r2SCAN+U gives triclinic Na<sub>3</sub>SrCrW<sub>2</sub>ReO<sub>12</sub> (P1, no. 1) a formation energy from the elements of -2.32 eV/atom.
DFT (r2SCAN) predicts that trigonal MgMnVO<sub>3</sub> (P3m1, no. 156) has a formation energy from the elements of -2.35 eV/atom.
DFT (r2SCAN) predicts that monoclinic YNb<sub>3</sub>C<sub>3</sub> (C2/m, no. 12) has a formation energy from the elements of -0.60 eV/atom.
DFT (r2SCAN) predicts that MgCuSn (F-43m) has a formation energy from the elements of -0.19 eV/atom.
DFT (r2SCAN) predicts that trigonal Ta<sub>27</sub>Os<sub>16</sub>C<sub>26</sub> (P-3, no. 147) (spin-unpolarized) has a formation energy from the elements of -0.48 eV/atom.
r2SCAN+rVV10 predicts that orthorhombic Y<sub>3</sub>AlSb<sub>4</sub> (Amm2, no. 38) has a formation energy from the elements of -0.94 eV/atom.
DFT (r2SCAN) gives monoclinic SrCa<sub>2</sub>In<sub>2</sub>N<sub>4</sub> (C2/m, no. 12) a formation energy from the elements of -0.64 eV/atom.
r2SCAN+rVV10 gives triclinic BiSc<sub>2</sub>F<sub>3</sub> (P-1, no. 2) a formation energy from the elements of -3.08 eV/atom.
DFT (r2SCAN) predicts that chalcopyrite copper iron sulfide has a formation energy from the elements of -0.54 eV/atom. Measurements on CuFeS2 (I-42d) find a formation enthalpy of -190.4 kJ/mol (tetragonal, 298 K).
r2SCAN+rVV10 predicts that orthorhombic VSe<sub>5</sub> (Cmcm, no. 63) has a formation energy from the elements of -0.42 eV/atom.
r2SCAN+U gives monoclinic Li<sub>9</sub>MnFe<sub>6</sub>(PO<sub>4</sub>)<sub>8</sub> (Pm, no. 6) a formation energy from the elements of -2.40 eV/atom.
DFT (r2SCAN) gives tetragonal Cu<sub>4</sub>MoO<sub>5</sub> (P42<sub>1</sub>2, no. 90) a formation energy from the elements of -1.10 eV/atom.
DFT (r2SCAN) gives monoclinic mercuric chromate (HgCrO<sub>4</sub>) (P2<sub>1</sub>/c, no. 14) a formation energy from the elements of -1.30 eV/atom.
r2SCAN+U+rVV10 gives monoclinic Mn<sub>2</sub>WO<sub>7</sub> (P2<sub>1</sub>/c, no. 14) a formation energy from the elements of -1.95 eV/atom.
DFT (r2SCAN) predicts that monoclinic Ba<sub>2</sub>NiGe<sub>2</sub>P<sub>5</sub> (C2/m, no. 12) has a formation energy from the elements of -0.58 eV/atom.
DFT (r2SCAN) gives trigonal CoNiIr<sub>3</sub>In<sub>2</sub> (P3, no. 143) a formation energy from the elements of -0.01 eV/atom.